Calculated properties

Ba2MnO6Te [Fm-3m, #225]; r²SCAN+U; magnetic moment per atom 0.0 Bohr magnetons per atom
AlSbSrTe4 [Ama2, #40]; r²SCAN; magnetic moment per atom 0.0 Bohr magnetons per atom
Br6Cs2Re [Fm-3m, #225]; r²SCAN; formation enthalpy -1.3 eV atom⁻¹
Au2Cl6LuNa [P-1, #2]; r²SCAN; volume per atom 27 Å³/atom
SrPt2 [Fd-3m]; r²SCAN; shear modulus 54 GPa; E-modulus 143 GPa
Cs2I6Re [Fm-3m, #225]; r²SCAN+rVV10; max. atomic moment 2.12 Bohr magnetons; J_s 0.00 T; ferromagnetic stabilization energy relative to the lowest competing magnetic order -16.3 meV per magnetic atom
Lu2MgSe4 [Fd-3m, #227], gap: HSE06, wavelength: 589, thickness: 500; r²SCAN+rVV10 with independent particles and HSE06's gap, at long wavelengths; n(0) (IPA) 2.41; Δn(ω→0) in the IPA 0.000
BaCd6RbSr [Imm2, #44]; r²SCAN; volume per atom 31 Å³/atom